{"formula": "CsBiSTe", "sg": "R3m", "case": "(11-20) surface, 13.0 Å film", "xc": "DFT (r2SCAN)", "E_surf [J/m²]": 0.2}
{"formula": "Ti2WRu", "sg": "P4/mmm", "case": "(110) surface, 10.9 Å film", "xc": "WC", "remark": "doubtful: it includes the strain energy of another functional's geometry", "E_surf [J/m²]": 2.8}
{"formula": "Ta8Au", "sg": "I4/mmm, #139", "case": "(001) face, thickness t = 3.4 Å", "xc": "HISS", "remark": "doubtful: it includes the strain energy of another functional's geometry", "E_surf [J/m²]": 3.0}
{"formula": "Ba6NO3F2", "sg": "C2/m, #12", "case": "(010) face, thickness t = 11.7 Å", "xc": "vdW-DF-C09", "remark": "doubtful: it includes the strain energy of another functional's geometry", "E_surf [J/m²]": 0.8}
{"formula": "Ag2Cu3", "sg": "I4/mmm, #139", "case": "(001) face, thickness t = 8.7 Å", "xc": "DFT (PBEsol)", "E_surf [J/m²]": 1.1}
{"formula": "Mg3La3Pd2In", "sg": "P-62m", "case": "(10-10) surface, 13.0 Å film", "xc": "DFT (PBEsol)", "E_surf [J/m²]": 1.1}
{"formula": "BaYBi", "sg": "I4/mmm, #139", "case": "(001) face, thickness t = 9.1 Å", "xc": "DFT (PBEsol)", "E_surf [J/m²]": 0.3}
{"formula": "Pd3Ni", "sg": "I4/mmm, #139", "case": "(100) face, thickness t = 3.8 Å", "xc": "vdW-DF-cx", "remark": "doubtful: it includes the strain energy of another functional's geometry", "E_surf [J/m²]": 2.2}
{"formula": "PtSbSe", "sg": "Pmn21, #31", "case": "(100) face, thickness t = 10.2 Å", "xc": "SCAN+rVV10", "remark": "doubtful: it includes the strain energy of another functional's geometry", "E_surf [J/m²]": 0.9}
{"formula": "Ba5Bi2O2", "sg": "C2/m, #12", "case": "(010) face, thickness t = 5.5 Å", "xc": "MACE-MPA-0+D3(BJ) (machine-learned potential)", "E_surf [J/m²]": 0.4}
{"formula": "AgCuZn2", "sg": "I-4m2", "case": "(100) surface, 5.6 Å film", "xc": "DFT (r2SCAN)", "E_surf [J/m²]": 1.2}
{"formula": "TiBi2", "sg": "Fddd", "case": "(100) surface, 7.2 Å film", "xc": "r2SCAN+SOC", "remark": "doubtful: it includes the strain energy of another functional's geometry", "E_surf [J/m²]": 0.6}
{"formula": "SrTiNiAs2", "sg": "I-4m2, #119", "case": "(100) face, thickness t = 5.9 Å", "xc": "HSEsol", "remark": "doubtful: it includes the strain energy of another functional's geometry", "E_surf [J/m²]": 1.4}
{"formula": "Be6NiZn", "sg": "R-3m", "case": "(11-20) surface, 3.7 Å film", "xc": "DFT (r2SCAN)", "E_surf [J/m²]": 1.7}
{"formula": "Y3Au2Ag3", "sg": "P-62m, #189", "case": "(10-10) face, thickness t = 19.1 Å", "xc": "DFT (r2SCAN)", "E_surf [J/m²]": 1.4}
{"formula": "LaCu2P2", "sg": "P-3m1, #164", "case": "(11-20) face, thickness t = 7.9 Å", "xc": "DFT (r2SCAN)", "E_surf [J/m²]": 0.9}
{"formula": "InBiTe2", "sg": "R-3m, #166", "case": "(11-20) face, thickness t = 6.7 Å", "xc": "PET-OMat-S (machine-learned potential)", "E_surf [J/m²]": 0.3}
{"formula": "LaIr2Al2", "sg": "P4/nmm, #129", "case": "(100) face, thickness t = 10.7 Å", "xc": "DFT (r2SCAN)", "E_surf [J/m²]": 1.6}
{"formula": "Co3PdNi", "sg": "Cmcm, #63", "case": "(010) face, thickness t = 11.2 Å", "xc": "DFT (PBEsol)", "E_surf [J/m²]": 2.0}
{"formula": "Ag3O4", "sg": "P21/c", "case": "(010) surface, 4.6 Å film", "xc": "DFT (r2SCAN)", "E_surf [J/m²]": 1.1}
{"formula": "KSrRhH6", "sg": "F-43m", "case": "(110) surface, 10.8 Å film", "xc": "r2SCAN+D3(BJ)-ATM", "E_surf [J/m²]": 0.5}
{"formula": "TaCrN", "sg": "P31m, #157", "case": "(10-10) face, thickness t = 17.5 Å", "xc": "hybrid DFT (HSE06)", "remark": "doubtful: it includes the strain energy of another functional's geometry", "E_surf [J/m²]": 2.6}
{"formula": "La3N2S", "sg": "P-3m1, #164", "case": "(11-20) face, thickness t = 3.8 Å", "xc": "DFT (PBEsol)", "E_surf [J/m²]": 0.8}
{"formula": "NbVSi", "sg": "Pnma", "case": "(001) surface, 11.8 Å film", "xc": "DFT (PBEsol)", "E_surf [J/m²]": 3.0}
{"formula": "YWN3", "sg": "C2/m, #12", "case": "(010) face, thickness t = 7.1 Å", "xc": "SevenNet-0 (machine-learned potential)", "E_surf [J/m²]": 0.9}
{"formula": "Ca2SnTe3", "sg": "P-3m1, #164", "case": "(11-20) face, thickness t = 11.1 Å", "xc": "HISS", "remark": "doubtful: it includes the strain energy of another functional's geometry", "E_surf [J/m²]": 0.5}
{"formula": "Co4Pt5Zn", "sg": "P4/mmm, #123", "case": "(110) face, thickness t = 5.7 Å", "xc": "WC", "remark": "doubtful: it includes the strain energy of another functional's geometry", "E_surf [J/m²]": 2.6}
{"formula": "PtAuAg2", "sg": "Pmm2", "case": "(110) surface, 4.6 Å film", "xc": "hybrid DFT (HSE06)", "remark": "doubtful: it includes the strain energy of another functional's geometry", "E_surf [J/m²]": 1.0}
{"formula": "VMnAl2", "sg": "F-43m, #216", "case": "(110) face, thickness t = 4.1 Å", "xc": "DFT-LDA", "remark": "doubtful: it includes the strain energy of another functional's geometry", "E_surf [J/m²]": 2.7}
{"formula": "Sr2Ca2Bi2S", "sg": "I4/mmm, #139", "case": "(100) face, thickness t = 10.3 Å", "xc": "r2SCAN+SOC", "remark": "doubtful: it includes the strain energy of another functional's geometry", "E_surf [J/m²]": 0.5}
{"formula": "KNa2CrO4", "sg": "I-42m, #121", "case": "(100) face, thickness t = 14.4 Å", "xc": "PET-OMat-S (machine-learned potential)", "E_surf [J/m²]": 0.4}
{"formula": "Cu2CdGeS3Se", "sg": "Cm, #8", "case": "(010) face, thickness t = 7.8 Å", "xc": "PET-OMAD-S (machine-learned potential)", "E_surf [J/m²]": 0.6}